Calculations on a free-standing (001) film of 2 cation layers cut from polar orthorhombic (Pca21) ZrO2 (polar axis c, with 2 H2O taken up on each face per 27 Å² cell) with LDA on r²SCAN+rVV10 geometries (remark: not checked against measurements) yield an energy of the crystal that it was cut from relative to the bulk monoclinic (P21/c) phase of 40.1 meV per cation. With LAK on r²SCAN geometries, we obtain for a Ga atom (bonded to 5 O; 3.72 Å from the defect) at an O vacancy (charge 0; the missing O was bonded to 2 In and 2 Ga; nearest metals Ga at 1.5 Å, In at 1.8 Å, In at 2.2 Å, Ga at 2.5 Å and Ga at 3.7 Å) in amorphous indium gallium oxide with an atomic In:Ga ratio of 1:2 (remark: such values missed their lab check; a learned potential made the glass) a quadrupole coupling C_Q of ⁷¹Ga of -15.0 MHz. With rev-vdW-DF2, we obtain for subsurface interstitial S under the Sc-terminated ScSi(010) surface (axes c < a < b, 1.7 S atoms/nm², most stable site 2.15 to 4.3 Å deep) (remark: this method missed its lab check on pure metals; metastable, as a structure with a displaced host atom lies over 1 eV lower) an absorption energy (S taken from gaseous H2S minus H2, negative if exothermic) of 0.29 eV and an energy relative to S on the surface of 2.56 eV. Calculations on a free-standing (110) slab, 3.11 nm thick, of copper dialuminide (I4/mcm, no. 140) (29 atomic planes, both surfaces truncated at the Al plane 1.35 Å above the next Al plane, ordered array of 4.9 N adatoms per nm² on the upper surface) with RPBE on rescaled r²SCAN geometries (remark: this method missed its lab check on elements' work functions) yield a work function (mean of the top and bottom faces) of 4.38 eV. Calculations on the reaction Ir(C2H4)2(Cp)* → Ir(C2H4)(Cp)* + C2H4* on Ir(211) precovered with 5.5 H per nm² (1.82 nm² cell) with RPBE//rev-vdW-DF2 yield an energy of the transition state relative to the gas-phase reactant of 0.12 eV. Calculations on Be diffusion via vacancies in ScAl (Pm-3m, no. 221) (substitutional on the Sc site, paired with V_Sc) with r²SCAN (remark: this method missed its lab check; the whole cell distorts, so it may depend on the cell's size; may not be converged with the cell's size; an upper bound) yield an activation energy of diffusion at a fixed vacancy concentration of 1.48 eV. With r²SCAN, we obtain for a Zn atom (bonded to 4 O; 3.41 Å from the defect) at an O vacancy (charge +2; the missing O was bonded to 3 In and 1 Zn; nearest metals In at 2.1 Å, In at 2.4 Å, In at 2.7 Å, Zn at 2.8 Å and Zn at 3.4 Å) in amorphous In-Ga-Zn oxide (In:Ga:Zn = 2:1:3) (remark: such values missed their lab check; a learned potential made the glass; includes a lasting rearrangement of the glass) a quadrupole coupling C_Q of ⁶⁷Zn of -16.5 MHz and a field-gradient asymmetry η of 0.36. With ωB97M-V//ωB97X-D3(BJ), we obtain for the gas-phase dissociation SeMe(NiPr2)⁻ (in loosely held pieces) → SeMe⁻ + NiPr2 (remark: not checked against measurements) a dissociation energy at 0 K of 0.48 eV. Calculations on the band of the bend of OH bonded to two Hf (mixed with the Hf-O stretch of OH bonded to two Hf; the 4th highest in wavenumber of 4 such; one mode per cell) at the reacting site after the step (O)2HfCl2* + H2O → (O)2HfCl(OH)* + HCl (earlier: HfCl4 binds at O-H and loses Cl as HCl, then the grafted group loses Cl as HCl to another O-H) on hydroxylated monoclinic HfO2(-111), with 2.3 terminal OH and 2.3 bridging OH per nm² (1.3 nm² cell) with r²SCAN+rVV10 (remark: such values missed their lab check in r2SCAN+rVV10; the product may have lower forms; less sure, as it couples to atoms that were held) yield a harmonic wavenumber of 624 cm-1. With DD-PBE0 on HSE06 geometries, we obtain for Au on Si's site next to In on Si's site in diamond cubic Si (Fd-3m) (charge -1, spin 1/2, about Cs symmetry, nucleus: Si with 3 Si at 2.32 to 2.35 Å and 1 Au at 2.35 Å, 4.13 Å from the atom with the most spin) a net spin on the atom (in its Voronoi cell) of 0.011 electrons. Calculations on the gas-phase dissociative electron attachment e⁻ + TeCl(OSiMe3) → Te(OSiMe3) + Cl⁻ with ωB97M-V//ωB97X-D3(BJ) (remark: not checked against measurements) yield a thermochemical threshold energy at 0 K of -0.90 eV. Calculations on an O atom (bonded to 1 In and 3 Zn; 2.68 Å from the defect) at an O vacancy with one H 2.7 Å away (charge -1; as H on metal; the missing O was bonded to 1 In, 1 Ga and 1 Zn; the metals nearest to the vacant site are In at 1.3 Å, Ga at 1.6 Å, Zn at 2.7 Å, In at 3.1 Å and Ga at 3.4 Å) in a-InGaZnO4 (cooling rate 270 K/ps) with r²SCAN (remark: such values missed their lab check; a learned potential made the glass; metals trap two of the electrons, and in HSE06 such forms are almost never as stable as charge +1) yield a quadrupole coupling C_Q of ¹⁷O of -1.67 MHz and a field-gradient asymmetry η of 0.81. With r²SCAN, we obtain for a substitutional Sc impurity at the Si site paired with interstitial C in 4H-carborundum (energetically preferred configuration in each charge state) (remark: not checked against measurements) a transition level above valence band (0/-1) of 1.69 eV, a pressure coefficient of the transition level's height above the valence band (0/-1) of 1 meV/GPa and a pressure coefficient of the transition level's depth below the conduction band (0/-1) of 2 meV/GPa. With LAK ΔSCF on r²SCAN geometries, we obtain for an O atom (neighbours Ga at 1.86 Å (which has 4 O), Ga at 1.89 Å (4 O), Ga at 2.06 Å (4 O); H at 2.28 Å; 2.28 Å from the defect) at interstitial H (charge -1; as H on metal; nearest metals Ga at 1.7 Å, Ga at 1.8 Å, Ga at 2.6 Å, Zn at 2.7 Å and In at 3.1 Å) in amorphous In-Ga-Zn-O (In:Ga:Zn = 1:4:1) (remark: not checked against measurements; a learned potential made the glass; usually not the lowest form at this charge; without the cell's charged background, about 0.2 eV higher per unit of positive charge) a core-level O 1s binding-energy shift (relative to its element's mean in the defect-free film) of -0.19 eV. Calculations on an O atom (bonded to 2 In, 1 Ga and 1 Zn; to 2 In and 1 Ga without the defect; 3.67 Å from the defect) at an O vacancy (charge 0; the missing O was bonded to 1 In, 1 Ga and 2 Zn; nearest metals In at 1.5 Å, Zn at 1.8 Å, Ga at 2.0 Å, Zn at 2.5 Å and Ga at 3.6 Å) in amorphous In-Ga-Zn-O (In:Ga:Zn = 1:3:2) with LAK on r²SCAN geometries (remark: such values missed their lab check; a learned potential made the glass) yield a quadrupole coupling C_Q of ¹⁷O of 3.52 MHz. Calculations on solid Fe2(C4H8Se2)(CO)6 (C4H8Se2 has SMILES CC(C[Se-])C[Se-]) (molecular crystal, orthorhombic, sp. gr. Pnma, 4 f.u. per unit cell) with PBE0-D4//rev-vdW-DF2 (remark: the same calculation in rev-vdW-DF2 missed its lab check on differences between like compounds; melting and decomposition are ignored; this method overstates metal-organics' vapor pressures, on average over tenfold) yield a log10 of the vapor pressure in Pa (25 °C) of -0.6, a log10 of the vapor pressure in Pa (50 °C) of 0.7, a log10 of the vapor pressure in Pa (100 °C) of 2.8, a log10 of the vapor pressure in Pa (150 °C) of 4.5 and a sublimation temperature at a vapor pressure of 1 Torr of 355 K. With RPBE, we obtain for Se replacing Cu at the Σ5 [001](210) symmetrical tilt boundary of fcc Cu (selenium at an areal density of one atom per 0.14 nm² of interface, tensile loading normal to the interface at 0 K, no transverse strain allowed, 30-site bicrystal with a minimum width of 3.6 Å and interfaces 12 Å apart) (remark: not checked against measurements) a last normal stress before it first gives way of 2.9 GPa. Calculations on Hf on Y's site next to N on O's site in cubic Y2O3 (Ia-3) (charge -1, spin 1/2, on the Y site with 6 O at a mean 2.28 Å, about C1 symmetry, nucleus: Y with 6 O at 2.24 to 2.36 Å, 3.8 Å from the atom with the most spin) with DD-PBE0 on HSE06 geometries (remark: hardly checked against measurements for such a metal; the orbital term is left out, and may be large; the isotropic part lacks core polarization) yield an isotropic ⁸⁹Y hyperfine coupling a of -28.5 MHz and an axial ⁸⁹Y hyperfine coupling b (A∥ = a + 2b) of -3.22 MHz. With ωB97M-V/C-PCM//B3LYP-D4, we obtain for the hydrolytic cleavage of the Si-O bond in aqueous Si(CH3)(OH)2-OSiH3 (a cluster representing a low-k OSG dielectric) (direct path (no adduct), 1 extra explicit water, pure water) (remark: this method missed its lab check; the change with temperature is unreliable) a log10 of the Eyring rate per bond in s⁻¹ (80 °C, in pure water) of -7.9 and a log10 of the Eyring rate per bond in s⁻¹ (160 °C, in pure water) of -5.6. With r²SCAN, we obtain for Mn-doped SiGe (F-43m, 6.25% of Si sites substituted, 1.5×10²¹ cm⁻³) (ordered alloy, periodic dopants in charge state q = 0, undoped lattice parameters from r2SCAN, w/o SOC) (remark: not checked against measurements; its carriers are neither clearly free nor bound; the valence band edge is ill-defined) a mean energy of the majority-spin Mn d level in the valence band (above the valence band edge) of -0.12 eV, a bottom of the majority-spin Mn d level in the valence band (above the valence band edge) of -0.28 eV, a top of the majority-spin Mn d level in the valence band (above the valence band edge) of 0.09 eV, a filling of the majority-spin Mn d level in the valence band of 73 % and a share on Mn of the majority-spin Mn d level in the valence band of 28 %. Calculations on the reaction Hf(N(CH3)2)3Cp(NH)* → Hf(HN(CH3)2)(N(CH3)2)2CpN* on Hf/N-terminated HfN(100) with harmonic transition-state theory on rev-vdW-DF2 (remark: this method missed its lab check on barriers) yield a log10 of the forward rate constant in s⁻¹ (200 °C) of -14.4, a log10 of the forward rate constant in s⁻¹ (300 °C) of -9.4, a log10 of the forward rate constant in s⁻¹ (400 °C) of -5.9 and a log10 of the backward rate constant in s⁻¹ (300 °C) of -2.1. Calculations on a C atom (bonded to 3 C, and to Mo of the surface) of intact adsorbed Ru(EtCp)2 on bare Mo(110) (coverage 0.89 per nm²) with PBEsol ΔSCF on r²SCAN+rVV10 geometries (remark: not checked against measurements; partly dissociated, with a bond stretched by over 18%) yield a core-level C 1s binding-energy shift (relative to C bonded to 3 C and Ru in gaseous Ru(EtCp)2, after adding the adsorbate-free surface's work function) of -0.68 eV. With r²SCAN, we obtain for a Zn atom (bonded to 4 O; 3.18 Å from the defect) at interstitial H (charge +1; as a hydroxyl; nearest metals Ga at 2.4 Å, Zn at 2.6 Å, Zn at 2.9 Å, Ga at 3.2 Å and Zn at 3.2 Å) in amorphous gallium zinc oxide with an atomic Ga:Zn ratio of 1:1 (remark: such values missed their lab check; a learned potential made the glass; includes a lasting rearrangement of the glass) a quadrupole coupling C_Q of ⁶⁷Zn of 40.7 MHz and a field-gradient asymmetry η of 0.24. With PBEsol on HSE06 geometries, we obtain for a substitutional Hf impurity at the Al site paired with a substitutional Hf impurity at the Al site in θ-aluminium oxide (C2/m, no. 12) (defect charge +1, electron spin 1/2, sites Al (CN 6, ⟨Al–O⟩ = 1.93 Å) and Al (CN 6, ⟨Al–O⟩ = 1.93 Å), point symmetry close to Cs) a net spin on all the Al atoms of 0.03 electrons, a net spin on all the Hf atoms of 0.67 electrons and a net spin on all the O atoms of 0.30 electrons. With ωB97M-V/C-PCM//B3LYP-D4, we obtain for the oxidation of the Ge–H bond in the germanium cluster model GeH2(GeH3)-H by ClO⁻ in water (microsolvated by 3 additional waters, 1 mol/L etchant, concerted oxidation) (remark: this method missed its lab check; B3LYP-D4 and ωB97M-V disagree, so the saddle may be misplaced; only the oxidant's O transfer was searched, and its Cl transfer may be much faster; ωB97M-V's barriers for Ge and SiGe are far above those from measured etch rates) a Gibbs energy barrier at 25 °C (largest rise from the reactants or any minimum reached first) of 141.3 kJ/mol and a log10 of the Eyring rate per bond in s⁻¹ (25 °C, 1 mol/L of etchant) of -12.0. Calculations on a substitutional Pt impurity at the Ga site in gallium mononitride (charge +2, spin 1/2, about Cs symmetry, nucleus: Ga with 4 N at 1.92 to 2.01 Å, 3.28 Å from the atom with the most spin, mean of 2 alike) with HSE yield a quadrupole coupling eQVzz/h of ⁶⁹Ga of 24.8 MHz, a field-gradient asymmetry η of 0.11, a net spin on the atom (in its Voronoi cell) of 0.005 electrons, a net s spin on the atom (in its PAW sphere) of 0.001 electrons, a net p spin on the atom (in its PAW sphere) of 0.003 electrons and a net d spin on the atom (in its PAW sphere) of 0.002 electrons. Calculations on the gas-phase dissociative electron attachment e⁻ + SbH(iPr)2 → SbH(iPr)⁻ + iPr with ωB97M-V//ωB97X-D3(BJ) (remark: not checked against measurements) yield a thermochemical threshold energy at 0 K of 0.99 eV. Calculations on the aqueous reaction NH2OH + SiH3(GeH3) → SiH2(GeH3)(ONH2) + H2 (undissociated molecules at 1 mol/L in pure water, no explicit solvent) with DLPNO-CCSD(T)/CBS//B3LYP-D4 plus ωB97M-V/SMD solvation (remark: checked against only a few measurements) yield a Gibbs energy of reaction at 25 °C of -41.2 kJ/mol. Calculations on [WF4(H2O)2] (solvent: water) (octahedral, S = 1) with ωB97M-V/SMD//B3LYP-D4 with no outer waters yield an intrinsic atomic orbital charge on W of 1.93 e, a mean intrinsic atomic orbital charge per F ligand of -0.60 e, a mean intrinsic atomic orbital charge per water ligand of 0.23 e, an intrinsic atomic orbital charge on the most positive H of 0.452 e and a spin population on W of 1.80. With transition-state theory with Eckart tunneling on PBE0-D3(BJ)//ωB97X-D3(BJ), we obtain for the protonolysis reaction VCl4(g) + N2H4(g) → V(NH2NH)Cl3(g) + HCl(g) (remark: the same calculation in ωB97M-V missed its lab check on rates; overstated, as the saddle lies below the reactants) a log10 of the rate constant in cm³ molecule⁻¹ s⁻¹ (100 °C, high-pressure limit) of -10.3, a log10 of the rate constant in cm³ molecule⁻¹ s⁻¹ (200 °C, high-pressure limit) of -11.1, a log10 of the rate constant in cm³ molecule⁻¹ s⁻¹ (300 °C, high-pressure limit) of -11.6 and a log10 of the rate constant in cm³ molecule⁻¹ s⁻¹ (400 °C, high-pressure limit) of -12.0. Calculations on the second intermediate in the aqueous cleavage of the Si-O bond of Si(CF3)(OH)2-OSiH3 (a cluster model of a low-k film or a silane's monolayer) by H3PO4 (3 further explicit waters, etchant at 1 mol/L, associative path; at this point: adduct) with B3LYP-D4/C-PCM yield a Si-O distance (bond to the leaving group) of 1.900 Å. Calculations on a substitutional Be impurity at the In site paired with a substitutional N impurity at the P site in indium monophosphide (energetically preferred configuration in each charge state) with HSE yield a relaxation volume (charge +2, Fermi level at the valence band top) of 16.4 Å³, a relaxation volume (charge +2, Fermi level at the conduction band bottom) of 44.8 Å³, a slope of the formation energy with tensile biaxial strain in the (001) plane (charge +2, Fermi level at the valence band top, minimum over orientations) of -97 meV/%, a slope of the formation energy with tensile biaxial strain in the (001) plane (charge +2, Fermi level at the valence band top, maximum over orientations) of -4 meV/%, a slope of the formation energy with tensile strain under uniaxial stress along [110] (charge +2, Fermi level at the valence band top, minimum over orientations) of -62 meV/% and a slope of the formation energy with tensile strain under uniaxial stress along [110] (charge +2, Fermi level at the valence band top, maximum over orientations) of 21 meV/%.